trigonal CaScAu₂Pb₂ [P-3m1, no. 164]
functional: PET-OMat-S (machine-learned potential)
volume: 25 Å³ per atom

rhombohedral Ga₂NP [R3m, no. 160], +1% uniaxial deformation along [1-100]
functional: GGA-PBEsol
volume: 16 Å³ per atom

In3Sb2 [P-3m1]
functional: SCAN
volume: 30 Å³ per atom

In3Al2N2P3 [R3m], +1.2% uniaxial strain along [1-100]
functional: HSE06
volume: 19 Å³ per atom

orthorhombic TiMoPt₂Al₄ [Pmmm, no. 47]
functional: PET-OMAD-S (machine-learned potential)
volume: 15 Å³ per atom

monoclinic VMoSi₃Ge [Cm, no. 8], +1.5% (100) biaxial strain
functional: PET-MAD-S 1.6 (machine-learned potential)
volume: 14 Å³ per atom

AlAsSnSe [P3m1]
functional: rVV10
volume: 28 Å³ per atom

hexagonal BaCaOSe [P6₃mc, no. 186]
functional: SevenNet-0 (machine-learned potential)
volume: 28 Å³ per atom